## the reaction Ir(EtCp)(chd)* + O* → Ir(EtCp)* + cyclo[CH(O)CHCH2CH2CHCH]* on Ir(111) precovered with 7.4 O per nm², 1.61 nm² cell, chd: 1,3-cyclohexadiene
optB88-vdW//rev-vdW-DF2 results
remark: the same calculation in rev-vdW-DF2 missed its lab check on clean surfaces' barriers; the clean surface's value is doubtful; DFT didn't follow the whole path; it binds differently on the clean surface; the clean surface's cell may differ in width
transition-state destabilisation relative to the clean surface, both energies referenced to the gas (positive = less stable): 0.76 eV

## diamond (carbon), chromium on a lattice site (CrC), defect charge 0, spin quantum number 1, point symmetry close to -43m (Td)
r2SCAN on HSE06 geometries results
spin population summed over all C atoms: 0.13 electrons
spin population summed over all Cr atoms: 1.87 electrons

## monoclinic zirconia, oxygen–niobium complex (Oᵢ–Nb_Zr), charge 0, spin 1/2, about C1 symmetry, nucleus: Zr with 7 O at 2.06 to 2.30 Å, 3.13 Å from the atom with the most spin
HSE06 results
remark: this charge is never the stable one; the sign means little, as η is near 1
quadrupolar coupling constant of ⁹¹Zr: 22.1 MHz
electric field gradient asymmetry parameter: 0.92

## FE Hf₀.₅Zr₀.₅O₂(111) (Pca2_1) between (111)-oriented rhodium plates with no voltage across them, 6 cation planes thick, ordered alloy, fcc Rh strained to fit the film, abrupt single-domain model, polarization counted from cubic fluorite, with 1/2 F added for each outermost cation at its top interface
PBEsol with a finer k-mesh on r2SCAN+rVV10 geometries results
remark: not checked against measurements
up-polarity energy with respect to down polarity: -0.11 J/m²

## diamond cubic silicon, oxygen–nitrogen complex (Oᵢ–Nᵢ), μ_tot(q = +1) = 0 μB, μ_tot(q = 0) = 1 μB
DD-r2SCAN results
remark: one charge is never the lowest (negative U); such values missed their lab check
lattice relaxation energy in charge state +1, starting from the relaxed structure of charge state 0: 0.76 eV

## interstitial hydrogen in amorphous indium silicon oxide (In:Si = 5:1), number of atoms: 155, sample index: 1
HISS + transition-state theory with r2SCAN prefactors results
remark: a learned potential made the glass; the activation energy is too high, to judge by measurements on In-Ga-Zn oxides
Ea(D) of the defect (q = +1, 100–400 °C): 1.25 eV
log10 D0 (cm²/s), q = +1, 100–400 °C: -0.9

## TiO₂(001) (anatase, hydroxylated, terminal OH at 4.7 nm⁻²), surface O atom (bonded to H and 2 Ti; 1.0 Å below the adsorbate-free surface's top heavy atom) beside the adsorbed product of the step O-TiBr3* + H2O → O-TiBr2(OH)* + HBr (earlier: TiBr4 binds at O-H and loses Br as HBr), θ = 0.78 nm⁻²
HSE06 ΔSCF on r2SCAN+rVV10 geometries results
remark: its lab check passed, but had no case like this; the real surface's full reconstruction is left out; the product may have lower forms
O 1s BE (vs. E_vac of the adsorbate-free surface, one-point calibration to experiment): 537.13 eV
O 1s binding energy shift relative to the substrate peak: 1.38 eV

## Ta on Zr's site in amorphous Ni50Zr50, mean over sites
PBEsol on r2SCAN geometries results
remark: the same calculation in r2SCAN missed its lab check; a learned potential made the glass; only 1 site gave a value; sites were chosen for an easy hop of the host's atom
ΔEa vs Zr self-diffusion, vacancy hop (barrier difference − binding): 0.56 eV